crystal & space group & theory & remark & ω_max(Γ) [cm-1] \\
\hline
ordered GaAs0.8Sb0.2 & Imm2, No. 44 & DFT (r2SCAN) & without LO-TO splitting & 264 \\